Calculated properties

Calculations on a lone Ir adatom at a square-microfaceted A step on Cu(111) with RPBE (remark: the same calculation in r2SCAN+rVV10 missed its lab check on barriers; the adatom is metastable, as it's lower once it enters or rearranges the surface) yield a hopping barrier on the upper terrace of 0.145 eV, a hopping barrier along the step's foot of 0.581 eV, a barrier for descending the step by a hop, from its upper edge of 1.174 eV, a Ehrlich-Schwoebel barrier by a hop (descent saddle less terrace saddle) of 0.836 eV, a barrier for descending the step by exchange, from its upper edge of 0.032 eV and a Ehrlich-Schwoebel barrier by exchange (descent saddle less terrace saddle) of -0.305 eV.
With GGA-PBEsol, we obtain for an isolated platinum adatom at an A step on Pt(111) (remark: the same calculation in r2SCAN+rVV10 missed its lab check on barriers) a hopping barrier on the upper terrace of 0.282 eV, a hopping barrier along the step's foot of 0.908 eV, a barrier for descending the step by a hop, from its upper edge of 0.461 eV, a Ehrlich-Schwoebel barrier by a hop (descent saddle less terrace saddle) of -0.085 eV, a barrier for descending the step by exchange, from its upper edge of 0.350 eV and a Ehrlich-Schwoebel barrier by exchange (descent saddle less terrace saddle) of -0.196 eV.
Calculations on an Mo self-adatom at a close-packed step on Mo(110), Sn impurities filling alternate edge positions with RPBE (remark: the same calculation in r2SCAN+rVV10 missed its lab check on barriers; the adatom is metastable, as it's lower once it enters or rearranges the surface; the added element's arrangement is assumed) yield a hopping barrier on the upper terrace of 0.557 eV, a hopping barrier along the step's foot of 0.762 eV, a barrier for descending the step by a hop, from its upper edge of 1.937 eV, a Ehrlich-Schwoebel barrier by a hop (descent saddle less terrace saddle) of 2.024 eV, a barrier for descending the step by exchange, from its upper edge of 0.643 eV and a Ehrlich-Schwoebel barrier by exchange (descent saddle less terrace saddle) of 0.731 eV.
Calculations on the Ru monomer at an A step (square microfacet) on Ru(0001), with Bi at every third edge site with RPBE (remark: the same calculation in r2SCAN+rVV10 missed its lab check on barriers; the adatom is metastable, as it's lower once it enters or rearranges the surface; functionals disagree on its spin; the added element's arrangement is assumed) yield a hopping barrier on the upper terrace of 0.686 eV, a hopping barrier along the step's foot of 1.498 eV, a barrier for descending the step by a hop, from its upper edge of 0.784 eV, a Ehrlich-Schwoebel barrier by a hop (descent saddle less terrace saddle) of 0.421 eV, a barrier for descending the step by exchange, from its upper edge of 0.431 eV and a Ehrlich-Schwoebel barrier by exchange (descent saddle less terrace saddle) of 0.068 eV.
Calculations on a lone Cu adatom at a step of Rh(100) whose edge runs along a close-packed row with r2SCAN+rVV10 (remark: this method missed its lab check on barriers; the program warned about an electronic state; the slab's magnetism may be an artefact) yield a hopping barrier on the upper terrace of 0.675 eV, a hopping barrier along the step's foot of 0.527 eV, a barrier for descending the step by a hop, from its upper edge of 0.967 eV, a Ehrlich-Schwoebel barrier by a hop (descent saddle less terrace saddle) of 0.349 eV, a barrier for descending the step by exchange, from its upper edge of 1.325 eV and a Ehrlich-Schwoebel barrier by exchange (descent saddle less terrace saddle) of 0.707 eV.
With RPBE, we obtain for a single Cu adatom at a close-packed step of fcc Co(100) (remark: the same calculation in r2SCAN+rVV10 missed its lab check on barriers) a hopping barrier on the upper terrace of 0.385 eV, a hopping barrier along the step's foot of 0.254 eV, a barrier for descending the step by a hop, from its upper edge of 0.603 eV, a Ehrlich-Schwoebel barrier by a hop (descent saddle less terrace saddle) of 0.218 eV, a barrier for descending the step by exchange, from its upper edge of 0.888 eV and a Ehrlich-Schwoebel barrier by exchange (descent saddle less terrace saddle) of 0.502 eV.
With GGA-PBEsol, we obtain for a lone Mo adatom at a step of W(110) whose edge runs along a close-packed row (remark: the same calculation in r2SCAN+rVV10 missed its lab check on barriers) a hopping barrier on the upper terrace of 0.862 eV, a hopping barrier along the step's foot of 0.775 eV, a barrier for descending the step by a hop, from its upper edge of 1.983 eV, a Ehrlich-Schwoebel barrier by a hop (descent saddle less terrace saddle) of 1.570 eV, a barrier for descending the step by exchange, from its upper edge of 1.255 eV and a Ehrlich-Schwoebel barrier by exchange (descent saddle less terrace saddle) of 0.843 eV.
With RPBE, we obtain for a lone W adatom at a square-microfaceted A step on Al(111) (remark: the same calculation in r2SCAN+rVV10 missed its lab check on barriers; the adatom is metastable, as it's lower once it enters or rearranges the surface; it may sink or react before it hops) a hopping barrier on the upper terrace of 0.178 eV and a hopping barrier along the step's foot of 0.613 eV.
Calculations on Ir/Ir(111), single adatom at a B-type step with alternating Ir and Si edge atoms with GGA-PBEsol (remark: the same calculation in r2SCAN+rVV10 missed its lab check on barriers; the adatom is metastable, as it's lower once it enters or rearranges the surface; the added element's arrangement is assumed) yield a hopping barrier on the upper terrace of 0.420 eV, a hopping barrier along the step's foot of 1.354 eV, a barrier for descending the step by a hop, from its upper edge of 0.654 eV, a Ehrlich-Schwoebel barrier by a hop (descent saddle less terrace saddle) of -0.618 eV, a barrier for descending the step by exchange, from its upper edge of 0.302 eV and a Ehrlich-Schwoebel barrier by exchange (descent saddle less terrace saddle) of -0.970 eV.
With r2SCAN+rVV10, we obtain for a single Ag adatom at an A step (with a square microfacet) of Ag(111) (remark: this method missed its lab check on barriers) a hopping barrier on the upper terrace of 0.065 eV, a hopping barrier along the step's foot of 0.283 eV, a barrier for descending the step by a hop, from its upper edge of 0.463 eV, a Ehrlich-Schwoebel barrier by a hop (descent saddle less terrace saddle) of 0.415 eV, a barrier for descending the step by exchange, from its upper edge of 0.328 eV and a Ehrlich-Schwoebel barrier by exchange (descent saddle less terrace saddle) of 0.280 eV.